compound	symmetry	case	theory	result
Au2Ta3	#139	-	r2SCAN+SOC	density of states within about 0.4 eV of the Fermi energy 0.571 states/eV per atom
Ba2Ga3Si	P6/mmm	-2% biaxial strain in the (11-20) plane	DFT-LDA	density of states within about 0.4 eV of the Fermi energy 0.485 states/eV per atom
Bi2FeBa3O9	#164	at 6 GPa	DFT (r2SCAN)	density of states within about 0.4 eV of the Fermi energy 0.077 states/eV per atom; spin polarization around the Fermi energy -22.59 %; largest on-site spin moment 3.839 Bohr magnetons
AuAg2Pd6Mg3	#12	-	optB88-vdW	density of states within about 0.4 eV of the Fermi energy 0.378 states/eV per atom
Ca6La3SrBaK	#107	-	DFT (r2SCAN)	density of states within about 0.4 eV of the Fermi energy 1.351 states/eV per atom; maximum phonon frequency at Γ (simulation cell) 155.3 cm⁻¹; mixing enthalpy with respect to I4mm Ba2SrLa3Ca6 and I4mm K2SrLa3Ca6 13.00 meV atom⁻¹
WLuO4	#13	at 10 GPa	BEEF-vdW	density of states within about 0.4 eV of the Fermi energy 0.479 states/eV per atom
Al2ZrZn3Ir6	#71	-	WC	density of states within about 0.4 eV of the Fermi energy 0.243 states/eV per atom
VSi5C6	#156	-	MS-B86bl	density of states within about 0.4 eV of the Fermi energy 0.128 states/eV per atom; spin polarization around the Fermi energy 57.06 %; largest on-site spin moment 0.921 Bohr magnetons
Al3AgFeMn	#139	-	DFT (PBEsol)	density of states within about 0.4 eV of the Fermi energy 0.715 states/eV per atom; spin polarization around the Fermi energy -57.13 %; Hill-averaged shear modulus GH 53.58 GPa; Young's modulus E in the Hill approximation 142.6 GPa; maximum phonon frequency at Γ (simulation cell) 383.9 cm⁻¹; largest on-site spin moment 1.875 Bohr magnetons
VAu5	P2/m	+1.5% biaxial strain in the (001) plane	PBEsol+SOC	density of states within about 0.4 eV of the Fermi energy 0.719 states/eV per atom; largest on-site spin moment 2.264 Bohr magnetons; largest single-atom μ_orb (magnitude) 0.063 Bohr magnetons
Ge4Si3C	#6	-	DFT (r2SCAN)	density of states within about 0.4 eV of the Fermi energy 0.112 states/eV per atom
ordered Ta0.25Nb0.75B	#8	-	SCAN	density of states within about 0.4 eV of the Fermi energy 0.225 states/eV per atom
Bi4S3	R-3m	-	r2SCAN+D3(BJ)	density of states within about 0.4 eV of the Fermi energy 0.139 states/eV per atom
ordered YHf0.75Zr0.25Sb	#12	-	optB88-vdW	density of states within about 0.4 eV of the Fermi energy 0.955 states/eV per atom
ordered NbS0.75Se1.25	#156	-1.2% uniaxial strain along [1-100]	HSE06+D3(BJ)	density of states within about 0.4 eV of the Fermi energy 0.599 states/eV per atom; total energy per atom referenced to zero strain 1.448 meV atom⁻¹; uniaxial stress σ (positive in tension) -1.997 GPa
Al5InAs6	P-31m	-	PBEsol+D3(BJ)	density of states within about 0.4 eV of the Fermi energy 0.302 states/eV per atom; mixing enthalpy with respect to P63/mmc AlAs and P63/mmc InAs 31.46 meV atom⁻¹